1. B2 TiAl (Pm-3m, #221): PET-OMAD-S (machine-learned potential) E − E(P3m1) -194.6 meV atom⁻¹
2. cubic SnSi2 (Fm-3m, #225): GFN1-xTB (tight binding) E − E(P3m1) 654.6 meV atom⁻¹
3. hexagonal ordered Si0.5Sn0.5 (P63mc, #186): PBE (remark: doubtful: it includes the strain energy of another functional's geometry) E − E(P3m1) -3.22 meV atom⁻¹
4. rhombohedral ordered Cd0.5Zn0.5S (R3m, #160): LDA E − E(P3m1) -2.52 meV atom⁻¹
5. orthorhombic YScO3 (Pnma, #62): r²SCAN (remark: doubtful: it includes the strain energy of another functional's geometry) E − E(P3m1) -105.2 meV atom⁻¹
6. tetragonal ordered ZnS0.5Se0.5 (P-4m2, #115): SevenNet-l3i5 (machine-learned potential) E − E(P3m1) -12.52 meV atom⁻¹
7. 2H-SiC (P63mc), started as wurtzite: PBE+D3(BJ) E − E(P3m1) 3.76 meV atom⁻¹
8. CuPt-ordered InGaSb2 (R3m): r²SCAN E − E(P3m1) -11.17 meV atom⁻¹
9. zinc-blende ZnS: PW91 (remark: doubtful: it includes the strain energy of another functional's geometry) E − E(P3m1) -1.01 meV atom⁻¹
10. CuAu-I ordered In0.5Ga0.5As: PBE E − E(P3m1) -17.50 meV atom⁻¹
11. CuPt-ordered InP0.5As0.5: PW91 E − E(P3m1) -7.43 meV atom⁻¹
12. cubic BiScO3 (Pm-3m, #221): revPBE (remark: doubtful: it includes the strain energy of another functional's geometry) E − E(P3m1) 146.2 meV atom⁻¹